## fluorinated ($\bar{1}$11) surface of monoclinic HfO$_{2}$ with 18.3 F atoms per nm², reaction Hf(CF3COO)2* + F* + CF3COOH(g) → Hf(CF3COO)3* + HF(g) at a top Hf atom (originally bonded to 6 F; already out on the surface, 6.3 Å from its lattice site), in a rebuilt form of the surface, 1.31 nm² cell
rev-vdW-DF2//r²SCAN+rVV10 results
remark: not checked against measurements; includes a rearrangement of the surface; the surface has many rebuilt forms, and lower ones may exist; the surface is metastable, as it has a lower form
reaction energy of the ligand's uptake: -0.11 eV